{"formula": "hydroxyl-covered wurtzite-type ZnO(0001) bearing 5.6 bridge-bonded OH groups per square nanometer", "case": "Zn atom (in C2H5OZn; bonded to O, and to 2 O of the surface) of the adsorbed product of the step O-ZnEt* + N2O → O-Zn(OEt)* + N2 (earlier: ZnEt2 binds at O-H and loses Et as C2H6), coverage 0.92 per nm²", "xc": "PBEsol ΔSCF on r²SCAN+rVV10 geometries", "remark": "its lab check passed, but had no case like this; the slab has an unscreened polarization field; the slab's own field lowers the top's lines by roughly 0.2 eV against the substrate's; its calibration, in a metal, may not carry over; the product may have lower forms", "Zn 2p3/2 binding energy (referenced to the vacuum level of the adsorbate-free surface, calibrated to one measured line) [eV]": 1024.71}